First-principles data

A Ga atom (bonded to 4 O; 3.95 Å from the defect) at an O vacancy (charge +2; the missing O was bonded to 1 In, 2 Ga and 1 Zn; nearest metals Ga at 2.1 Å, In at 2.2 Å, Ga at 2.3 Å, Zn at 2.4 Å and Ga at 3.6 Å) in InGaZnO₄ (amorphous, quench rate = 270 K/ps) was studied in r²SCAN (remark: such values missed their lab check; a learned potential made the glass), where its NQCC C_Q for Ga-71 equals -10.0 MHz and its electric-field-gradient (EFG) asymmetry η equals 0.80.